Calculated properties

Ca2RhPt3 (R-3m), neutral O interstitial, 24-atom cell | r²SCAN | max. displacement of host atoms: 0.202 Å
trigonal RaFeTeO$_{6}$ (P312, #149), neutral oxygen vacancy defect (VO), 27 atoms per supercell | r²SCAN | net spin magnetisation per cell: 8 μ_B | maximum site-projected spin moment: 3.032 μ_B